DFT results

PBE0-D3(BJ) on r2SCAN+rVV10 geometries predicts that one He atom in glassy SiO_x at x = 1.75 (Si₄₀O₇₀ structural model) (at one cell's bottleneck, in a ring of 7 Si and 6 O atoms, centred 2.45 Å from the nearest atom of the undisturbed glass, closest contact He to O 2.52 Å) (remark: not checked against measurements; the glass is a bond-switching model) has an energy barrier for permeation from the gas phase to the highest saddle point on the most favourable path through the glass of 0.06 eV and a diffusion activation energy E_D (maximum along the most favourable pathway through the glass, measured from the most stable site) of 0.12 eV.

RPBE gives a single Cl adatom on Ag(100) (remark: the same calculation in r2SCAN+rVV10 missed its lab check on barriers) an activation energy for adatom hopping along the easiest direction of 0.051 eV.

rev-vdW-DF2 gives Co(acac)3 adsorbed on Co/Si-terminated CoSi2(110) (acac: acetylacetonate) a ΔE_ZPE,ads of -0.07 eV, a q_Bader(ads) of -2.64 e, a ΔWF on adsorption, 1.62 nm² per adsorbate of -1.36 eV and a harmonic ν_max of the adsorbate of 3120 cm⁻¹.

r2SCAN + T-matrix and Boltzmann transport predicts that interstitial Co in α-Al2O3 in R-3c (charge +1, 2 unpaired electrons, no free-carrier scattering, 1e20 defects/cm³, 300 K, relaxation-time approximation) (remark: this method missed its lab check on dopants that give free carriers; the defect's scattering is probably a little low; leaves out scattering by the defect's spin or reorientation) has a frequency up to which the spectral thermal conductivity integrates to 50% of κ_lat of 3.9 THz and a phonon MFP at 50% thermal conductivity accumulation of 55 nm.

ωB97M-V//ωB97X-D3(BJ) gives the abstraction reaction WOF₄ + GeH₃ → WOF₃ + GeH₃F in the gas phase (remark: this method missed its lab check on activation energies; strong spin-orbit coupling is left out) an enthalpic barrier at 298 K from infinitely separated reactants along the doublet reaction path of 26.2 kJ mol⁻¹.

rev-vdW-DF2 gives O₂* on Ir(211) at an EtCp precoverage of 1.6 nm⁻² (1.82 nm² cell) (remark: this method missed its lab check on clean surfaces; an adsorbed state may be short-lived; only a state on top of the layer, and a chemisorbed one may have been missed; it may split as it lands) an adsorption energy (negative values indicate binding) of -0.21 eV.

r2SCAN with HSE06 band edges predicts that a carbon substitutional on aluminum in Al₃As₄In in #215 (an ordered alloy) (remark: a charge may not be stable; this method missed its lab check) has a transition level ε(2-/-) measured from the VBM of 2.03 eV and a transition level ε(2-/-) measured down from the CBM of 0.12 eV.

LDA gives a BaTiO₃-based perovskite alloy with 4 Y on the Ba sublattice and 4 Al on the Ti sublattice per 8 formula units (one quasi-random cell, stress-free, space group P1, pseudocubic axes a ≤ b ≤ c) (remark: not checked against measurements) an a-axis lattice constant of 3.801 Å, a cell length b of 3.809 Å, a c-axis length of 3.853 Å, a V_f.u. of 55.78 Å3 and a max. cell-angle deviation from 90° of 0.1 degrees.

HSE06 on r2SCAN+rVV10 geometries gives monoclinic (P21/c) ZrO2 with Ba on 6.25% of the cation sites and compensating vacancies on 3.12% of the O sites (clamped to the polar phase's (111) plane at +2% biaxial strain, in its own lowest orientation, one quasi-random Zr30Ba2O62 cell) (remark: not checked against measurements; the polar phase is strongly distorted) an energy relative to the polar o-phase (Pca2_1) film of -1.8 meV per formula unit.

HSE predicts that Zr on La's site in hexagonal La2O3 in P-3m1 (charge 0, spin 1/2, about Cs symmetry, nucleus: La with 7 O at 2.34 to 2.77 Å, 6.4 Å from the atom with the most spin, mean of 2 alike) (remark: hardly checked against measurements for such a metal; this charge is never the stable one; the isotropic part lacks core polarization) has an isotropic part of the ¹³⁹La hyperfine tensor of 12.1 MHz and an anisotropic ¹³⁹La hyperfine coupling constant b (A∥ = a + 2b) of -0.23 MHz.

r2SCAN ΔSCF on HSE06 geometries gives a Zn atom (bonded to 2 O at 2.07 to 2.19 Å and 1 Hf at 3.23 Å; 1.7 Å from the defect's centre; 1.9 Å into the amorphous HfO2 from the interface) at an O vacancy (charge 0; 3.1 Å into the amorphous HfO2 from the interface) in a stack of a-HfO₂/a-InGaZn₄O₇ stack (remark: atoms' shifts narrowly missed their lab check; one small model of the interface; includes a wider rearrangement of the stack) a Zn 2p chemical shift relative to the same atom in the absence of the defect of -0.49 eV.

HSE06 ΔSCF on r2SCAN geometries gives the complex formed by a sulfur substitutional on phosphorus and antisite phosphorus on the indium sublattice in InP (charge +1, atom: S with 3 In at 2.52 Å and 1 P at 3.16 Å, part of the defect) (remark: such values missed their lab check, which had only other elements; one k-point can split like atoms by about 0.3 eV) a S 2p core-level binding energy shift relative to substitutional S on the P site in charge state +1 of -0.89 eV.

PBEsol on HSE06 geometries gives As on Ga's site next to a vacancy of Ga in zinc-blende GaAs in F-43m (charge -2, spin 1/2, about Cs symmetry, nucleus: As with 3 Ga at 2.43 to 2.44 Å, 7.84 Å from the atom with the most spin) (remark: rough, as it's sensitive to the k-mesh) an arsenic-75 quadrupolar coupling constant C_Q of -22.6 MHz.

PBEsol ΔSCF on r2SCAN+rVV10 geometries predicts that a Cl atom (in Cl2HSi; bonded to Si; Cl-Si 2.03 Å) of reacted SiHCl3 (split into Cl2HSi (on O) and Cl (on Zn)) on fluorinated wurtzite-phase ZnO(101̄0) carrying 11.9 F/nm² (coverage 0.75 per nm²) (remark: its lab check passed, but had no case like this; the surface is metastable, as it has a lower form; other products may be lower) has a Cl 2p3/2 core ionization energy (relative to the vacuum level of the surface with no adsorbate, calibrated using one experimental peak) of 206.52 eV.

r2SCAN+rVV10 predicts that the reaction Si-CH3 + CH3OH → Si-OCH3 + CH4 of one molecule with one Si-CH3 bond in Si₃₀C₁₀O₅₅H₃₀ supercell representing OSG (SiCOH) with 1 terminal methyl per 3 Si (at one 1.83 Å bond picked as typical, with the attacked Si bonded to O at 1.61, O at 1.62, O at 1.64 and C at 1.83 Å, and the leaving C to 3 H and 1 Si at angles of 110°, 111° and 112° to the bond, before the molecule comes) (remark: the glass is a bond-switching model) has a net Bader charge of the silicon atom under attack of 3.16 e and a Bader charge on the leaving C atom of -0.74 e.

r2SCAN on HSE06 geometries predicts that the complex formed by a tantalum substitutional on zirconium and a chlorine substitutional on oxygen in m-O₂Zr (charge 0, spin 1, on the O site with 3 Zr at a mean 2.09 Å, about C1 symmetry, nucleus: O with 1 Ta at 2.10 Å and 3 Zr at 2.14 to 2.27 Å, 2.1 Å from the atom with the most spin) has a ¹⁷O quadrupole coupling constant of -1.11 MHz and a Voronoi spin population of the atom of 0.089 electrons.

HSE06 on r2SCAN geometries gives an In atom (bonded to 5 O at 2.05 to 2.17 Å) in a-In₂O₃ (defect-free, quenched sample 6) (remark: such values missed their lab check, which had only other elements; a learned potential made the glass) a C_Q (e²qQ/h) of ¹¹⁵In of -227 MHz.

RPBE on r2SCAN geometries gives substitutional Sb on the Ti site in amorphous Ti₄₇N₃₃O₂₀ (mean over sites) (remark: not checked against measurements; a learned potential made the glass; some hops differ from the host atom's; only 1 site gave a value; sites were chosen for an easy hop of the host's atom) a vacancy-mechanism activation energy referenced to Ti self-diffusion, ΔE_m − E_b with E_b positive for attraction of -1.48 eV.

optB88-vdW//rev-vdW-DF2 predicts that MoBr₄* on Mo₃Si(110) (Si-terminated) with 17.7 Mo per nm² pre-adsorbed (1.35 nm² cell) (remark: the same calculation in rev-vdW-DF2 missed its lab check on clean surfaces; an adsorbed state may be short-lived; it may split as it lands) has an adsorption energy (negative values indicate binding) of -7.30 eV.

transition-state theory on r2SCAN+rVV10 predicts that the reaction O-H* + Sb(OEt)3 → O-Sb(OEt)2* + EtOH (first ligand exchange) on hydroxylated (1̄11) surface of monoclinic HfO₂, bearing 2.3 terminal and 2.3 bridging OH groups per square nanometre (1.31 nm² cell) (remark: this method missed its lab check on barriers; crowded by its periodic images; other bonds change too; the products lie above the transition state; the saddle may be that of another motion) has a log10 of the rate coefficient in s⁻¹ for crossing the barrier out of the adsorbed state at 100 °C of 6.1, a log10 of the rate coefficient in s⁻¹ for crossing the barrier out of the adsorbed state at 200 °C of 7.7, a log10 of the rate coefficient in s⁻¹ for crossing the barrier out of the adsorbed state at 300 °C of 8.7 and a log10 of the rate coefficient in s⁻¹ for crossing the barrier out of the adsorbed state at 400 °C of 9.5.

RPBE//rev-vdW-DF2 gives the reaction Mo((CH3)3CN)2(N(CH3)2)2* → Mo((CH3)3CN)(N(CH3)2)2* + (CH3)3CN* on Mo(321) precovered with 5.4 Si per nm² (1.67 nm² cell) (remark: the clean surface's value is doubtful) a ΔE_a,app (covered − clean), with gas-phase reference states of 1.79 eV.

PBE0-D3(BJ)//ωB97X-D3(BJ) predicts that the gas-phase protonolysis Rh(hfac)(CO)₂ + HI → RhI(CO)₂ + Hhfac (Hhfac: hexafluoroacetylacetone (enol), hfac: hexafluoroacetylacetonate) (remark: the same calculation in ωB97M-V missed its lab check on transition metals' reaction enthalpies) has a reaction enthalpy ΔH_r (298 K) of 43.8 kJ mol⁻¹.

r2SCAN-D4//ωB97X-D3(BJ) predicts that the gas-phase reaction Hf(MeCp)2(CH3)2 + Si(O)(OSiH3)2 → Hf(OSi(OSiH3)2(cyclo[C(CH3)CHCHCHCH]))(MeCp)(CH3)2 (second reactant: a molecular model of a silanone, which is an Si=O; surface modeled: silica) (remark: not checked against measurements; a lower saddle may exist) has a ΔH‡(298 K) relative to separated reactants on the singlet surface of 14.3 kJ mol⁻¹.

r2SCAN on r2SCAN+rVV10 geometries predicts that a surface O atom (bonded to H and Ti, and to Ti of the adsorbate; donating an H bond to O; 0.3 Å below the adsorbate-free surface's top heavy atom) beside the adsorbed product of the step O-TiF3* + H2O → O-TiF2(OH)* + HF (earlier: TiF4 binds at O-H and loses F as HF) on hydroxylated anatase TiO2(001), with 4.7 terminal OH per nm² (coverage 0.78 per nm²) (remark: the real surface's full reconstruction is left out; the product may have lower forms) has a ground-state partial charge on O from Bader analysis of -1.28 e and a Q_Bader of O (final state, incl. core-hole charge) of -0.82 e.